DFT results

Compound; Case; Theory; Remark; Result
the gas-phase dissociative ionization e⁻ + CH3CCl3 → CH3CCl2⁺ + Cl + 2 e⁻; parent molecule: 1,1,1-trichloroethane; B2GP-PLYP-D3(BJ)//ωB97X-D3(BJ); this method's mean absolute error is over its lab check's limit; thermodynamic threshold energy at 0 K 10.66 eV
substitution of C6H5O⁻ for H2O in aqueous [Ga(H2O)6]³⁺ to form [Ga(C6H5O)(H2O)5]²⁺; ligand, in any protonation state: phenolate; ωB97M-V/SMD//B3LYP-D4 with 12 explicit outer waters plus a DLPNO-CCSD(T) correction found without them; "the same calculation in ωB97M-V/SMD missed its lab check; the method's mean absolute error on like measurements is 2.3 log units"; log10 of the association constant at 25 °C 6.5